{"formula": "Sr2HgAsSb", "sg": "Cmc21", "xc": "DFT-HSE06", "mean atomic volume [A^3/atom]": 31}
{"formula": "Hf₃TiSe₅Te₃", "sg": "P3m1", "xc": "LDA+SOC", "density of states within about 0.4 eV of the Fermi energy [states/eV per atom]": 0.338}
{"formula": "HgZn₂S₂Se(112̄0)", "sg": "R3m", "case": "thickness t = 7.9 Å", "xc": "vdW-DF3-opt1", "remark": "doubtful: it includes the strain energy of another functional's geometry", "surface energy σ [J/m2]": 0.3}
{"formula": "GaAl₅P₂As₄", "sg": "P3m1", "xc": "HLE16", "calculated widest DOS gap near the Fermi level E_F [eV]": 2.032, "calculated gap between the highest occupied and lowest unoccupied levels [eV]": 2.032}
{"formula": "Sr2Ir", "sg": "Fm-3m", "xc": "PET-MAD-S 1.6 (machine-learned potential)", "mean atomic volume [A^3/atom]": 31}
{"formula": "Na₃HClF", "sg": "C2/m", "xc": "SevenNet-l3i5 (machine-learned potential)", "mean atomic volume [A^3/atom]": 17}
{"formula": "Y₂Pt₄InGa", "sg": "P3̄m1", "xc": "r2SCAN+SOC", "density of states within about 0.4 eV of the Fermi energy [states/eV per atom]": 0.468}
{"formula": "VRh6Ga", "sg": "P4/mmm", "case": "neutral Rh vacancy (next to 2 Ga, 8 Rh and 2 V), 32-atom cell, from the pure elements", "xc": "DFT-r2SCAN", "formation energy [eV]": 2.2}
{"formula": "K3Na3Bi2", "sg": "P3m1", "xc": "DFT (LDA)", "calculated E_gap [eV]": 0.0}
{"formula": "Pt₂Ag(101̄0)", "sg": "P3̄m1", "case": "thickness t = 11.9 Å", "xc": "DFT-r2SCAN", "surface energy σ [J/m2]": 1.6}
{"formula": "Ti₂CoCu₃Al₂", "sg": "Pm", "case": "substitutional Zn on the Al site (Zn_{Al}) (5-fold site), 1/8 substitution", "xc": "rev-vdW-DF2", "remark": "doubtful: it includes the strain energy of another functional's geometry", "ΔE_sub [eV]": 0.5}
{"formula": "delta-Sb₂Te", "case": "substitutional Se on the Te site (Se_{Te}) (6-fold site), 1/12 substitution", "xc": "r2SCAN+D3(BJ)", "remark": "doubtful", "density of states within about 0.4 eV of the Fermi energy [states/eV per atom]": 0.141}
{"formula": "Rh₅AuIn₄", "sg": "P4/mmm", "case": "substitutional Pd on the Rh site (Pd_{Rh}) (next to 8 In and 6 Rh), 1/20 substitution", "xc": "DFT-PBEsol", "ΔE_sub [eV]": -0.1}
{"formula": "TaNbCN", "sg": "P3m1", "xc": "r2SCAN+SOC", "density of states within about 0.4 eV of the Fermi energy [states/eV per atom]": 0.361}
{"formula": "VCl₃", "sg": "P3̄1m", "case": "neutral Cu interstitial (Cuᵢ), periodic cell with 24 atoms", "xc": "r2SCAN+D3(BJ)", "maximum host-atom displacement Δr_max [angstrom]": 0.166}
{"formula": "ordered Sn₀.₃₇₅Si₀.₆₂₅", "sg": "Pmm2", "case": "neutral Si-on-Sn antisite defect (Si_{Sn}) (site 1 of 3), periodic cell with 32 atoms", "xc": "DFT-r2SCAN", "average displacement of first-nearest-neighbor atoms away from the defect site [angstrom]": -0.167, "maximum host-atom displacement Δr_max [angstrom]": 0.170}
{"formula": "RuRhCoAl₃", "sg": "P3m1", "case": "substitutional Cd on the Al site (Cd_{Al}) (next to 6 Al, 3 Co, 2 Rh and 3 Ru), 1/18 substitution", "xc": "DFT-r2SCAN", "ΔE_sub [eV]": 2.9}
{"formula": "Ti₆CuTe₂", "case": "film with its surfaces parallel to the (101̄0) planes, ≈12-Å-thick layer with the outermost Ti substituted by V, indices in the ordered crystal's lattice basis", "xc": "PBEsol+DMFT", "largest long-lived d-shell local moment in the paramagnetic state [μB]": 2.581, "largest instantaneous d-electron local moment [μB]": 2.994}
{"formula": "ordered V₃As₀.₂₅P₀.₇₅", "sg": "Fm3̄", "xc": "DFT-r2SCAN", "formation enthalpy [eV atom⁻¹]": -0.7}
{"formula": "Pd₆NiAl₂", "sg": "Fmmm", "xc": "rev-vdW-DF2", "density of states within about 0.2 eV of the Fermi energy [states/eV per atom]": 0.591}
{"formula": "Mg₃Zn₃Se₄Te₂", "sg": "P3m1", "case": "substitutional Bi on the Te site (Bi_{Te}) (site 1 of 2), 1/6 substitution", "xc": "DFT-r2SCAN", "a [angstrom]": 4.208, "c [angstrom]": 20.86, "average distance from the impurity site to the 4 nearest atoms [angstrom]": 2.706, "volumetric strain based on volume per atom [%]": 0.377}
{"formula": "ordered Cs₀.₅K₀.₅C", "sg": "Pnma", "xc": "DFT-r2SCAN", "mean atomic volume [A^3/atom]": 27}
{"formula": "ScGeSbTe₄", "sg": "P1", "case": "neutral vacancy on the Ge sublattice (V_{Ge}) (site 2 of 2), periodic cell with 28 atoms", "xc": "DFT-HSE06", "calculated gap between the highest occupied and lowest unoccupied levels [eV]": 0.000}
{"formula": "FePt2Ni", "sg": "P4/mmm", "xc": "DFT-HSE06", "density of states within about 0.4 eV of the Fermi energy [states/eV per atom]": 0.315, "spin polarization around the Fermi energy [%]": -47.04, "maximum atom-resolved spin moment [μB]": 3.743}
{"formula": "CaBSi(112̄0)", "sg": "P6̄m2", "case": "thickness t = 10.6 Å", "xc": "DFT-HSE06", "calculated E_gap [eV]": 0.0}
{"formula": "A15 V3Pd", "sg": "Pm-3n", "case": "As substituting for V, 1 in 24", "xc": "SevenNet-0 (machine-learned potential)", "ΔE_sub [eV]": -0.5}
{"formula": "Rb₂K₂LiAgAs₂", "sg": "P1̄", "xc": "DFT-HSE06", "remark": "doubtful", "hole effective mass (harmonic mean over directions) [mₑ]": 3.840}
{"formula": "Au₄Cu", "sg": "I4/mmm", "case": "neutral Au-on-Cu antisite defect (Au_{Cu}), periodic cell with 25 atoms", "xc": "vdW-DF3-opt1", "remark": "doubtful", "density of states within about 0.4 eV of the Fermi energy [states/eV per atom]": 0.263}
{"formula": "ordered HfS₀.₅Te₁.₅", "sg": "P3̄m1", "xc": "rev-vdW-DF2", "mean atomic volume [A^3/atom]": 29}
{"formula": "InGa₄Al₃N₈", "sg": "Cm", "case": "neutral vacancy on the Al sublattice (V_{Al}) (site 2 of 3), periodic cell with 32 atoms", "xc": "r2SCANh", "remark": "doubtful: the moment doesn't fit the electron count, so bands are partly filled on this k-mesh", "calculated widest DOS gap near the Fermi level E_F [eV]": 0.942, "calculated gap between the highest occupied and lowest unoccupied levels [eV]": 0.000, "total spin magnetic moment of the cell [μB]": 2, "maximum atom-resolved spin moment [μB]": 0.586}
{"formula": "Hf₂NiSi₂", "sg": "P4/mbm", "case": "neutral vacancy on the Ni sublattice (V_{Ni}), 30-atom supercell, referenced to the pure elements", "xc": "DFT-HSE06", "remark": "doubtful: it includes the strain energy of another functional's geometry", "formation energy [eV]": 3.0}
{"formula": "Rb₂MgI₄", "sg": "I4/mmm", "xc": "DFT-HSE06", "formation enthalpy [eV atom⁻¹]": -1.5}